Q: What does r²SCAN give for the (2-1-11) surface of MoGeSi (space group P3212)?
A: The surface energy σ is 1.66 J/m^2.

Q: What does r²SCAN give for a (100)-oriented surface of cadmium selenide CdSe2 (space group No. 61)?
A: The surface energy σ is 0.28 J/m^2.

Q: What does r²SCAN give for the Ba3Al6Si2O16(011) surface (space group No. 1)?
A: The surface energy σ is 1.23 J/m^2.

Q: What does r²SCAN give for a (111)-oriented surface of molybdenum technetium silicide Mo2TcSi (space group No. 131)?
A: The surface energy σ is 2.79 J/m^2.

Q: What does r²SCAN give for a (100)-oriented surface of Co-In compound Co5In11 (space group No. 10) (remark: perhaps lowered by a distortion)?
A: The surface energy σ is 0.93 J/m^2.

Q: What does r²SCAN give for a (101)-oriented surface of tantalum copper silicide TaCuSi (space group No. 62)?
A: The surface energy σ is 2.32 J/m^2.

Task: estimate the r²SCAN result for a (321)-oriented surface of calcium magnesium nickel hydride Ca4MgNi3H12 (space group No. 229) (spin-unpolarized).
Answer: surface energy σ 0.65 J/m^2

Task: estimate the r²SCAN result for the CsGaSBr2(110) surface (space group No. 12).
Answer: surface energy σ 0.06 J/m^2

Q: What does r2SCAN+rVV10 give for a (10-10)-oriented surface of Zr-Ni-Be compound ZrNi2Be3 (space group No. 191)?
A: The surface energy σ is 2.61 J/m^2.

Q: What does r²SCAN give for a (111)-oriented surface of scandium gold silicide ScAuSi (space group No. 216) (remark: may be polar)?
A: The surface energy σ is 1.03 J/m^2.

Task: estimate the r²SCAN result for the L10 FeNi(001) surface (space group No. 123).
Answer: surface energy σ 2.64 J/m^2

Q: What does r²SCAN give for the CaSb2O4(100) surface (space group No. 12)?
A: The surface energy σ is 0.04 J/m^2.

Q: What does r2SCAN+rVV10 give for the (132) surface of In5As3Se3 (space group Pmm2)?
A: The surface energy σ is 0.63 J/m^2.

Q: What does r2SCAN+rVV10 give for a (001)-oriented surface of niobium sulfide Nb3S2 (space group No. 139)?
A: The surface energy σ is 0.29 J/m^2.

Task: estimate the r²SCAN result for the ordered Al2CSe0.5S0.5(112) surface (space group No. 82).
Answer: surface energy σ 1.44 J/m^2

Q: What does r2SCAN+rVV10 give for the Tb4Mn3GeO14(10-11) surface (space group No. 166) (remark: may be polar)?
A: The surface energy σ is 1.61 J/m^2.

Q: What does r²SCAN give for a (110)-oriented surface of cesium titanium molybdenum oxide Cs2TiMo3O12 (space group No. 5)?
A: The surface energy σ is 0.22 J/m^2.

Q: What does r2SCAN+rVV10 give for the RbAsCl6(110) surface (space group No. 216)?
A: The surface energy σ is 0.14 J/m^2.

Q: What does r²SCAN give for the K3TeSeSBr(110) surface (space group No. 6)?
A: The surface energy σ is 0.17 J/m^2.

Task: estimate the r²SCAN result for a (010)-oriented surface of hafnium tungstate (HfW2O8) (space group No. 15).
Answer: surface energy σ 0.47 J/m^2

Q: What does r2SCAN+rVV10 give for the (0001) surface of RhIrS3 (space group R-3)?
A: The surface energy σ is 1.38 J/m^2.

Task: estimate the r²SCAN result for the ε-Ag3Sn(100) surface (space group No. 59).
Answer: surface energy σ 0.71 J/m^2

Task: estimate the r2SCAN+rVV10 result for the Cs2AgGaBr4Cl2(114) surface (space group No. 139) (remark: perhaps lowered by a distortion).
Answer: surface energy σ 0.25 J/m^2

Q: What does r2SCAN+rVV10 give for a (11-21)-oriented surface of potassium tantalum selenide KTaSe3 (space group No. 194) (remark: perhaps lowered by a distortion)?
A: The surface energy σ is 0.24 J/m^2.

Task: estimate the LDA result for a (20-21)-oriented surface of Sc-Ni-In compound ScNiIn (space group No. 189) (spin-unpolarized).
Answer: surface energy σ 1.56 J/m^2

Task: estimate the r2SCAN+rVV10 result for a (110)-oriented surface of silver thiophosphate (Ag3PS4) (space group No. 8).
Answer: surface energy σ 0.44 J/m^2

Q: What does r2SCAN+rVV10 give for a (310)-oriented surface of Cs-Cd-Sn compound Cs2CdSn (space group No. 63)?
A: The surface energy σ is 0.29 J/m^2.

Q: What does r2SCAN+rVV10 give for a (221)-oriented surface of cesium thallium bromide CsTlBr3 (space group No. 225)?
A: The surface energy σ is 0.21 J/m^2.

Task: estimate the r2SCAN+U result for the (131) surface of Na4CrSbO6 (space group C2).
Answer: surface energy σ 0.88 J/m^2

Q: What does r²SCAN give for the (11-23) surface of Hf6O (space group P-31c)?
A: The surface energy σ is 2.09 J/m^2.

Task: estimate the r²SCAN result for a (001)-oriented surface of iron trialuminide (FeAl3) (space group No. 136) (spin-unpolarized) (remark: may be polar).
Answer: surface energy σ 2.06 J/m^2

Q: What does r²SCAN give for the (101) surface of Cs2Rb2TiO4 (space group P-1)?
A: The surface energy σ is 0.22 J/m^2.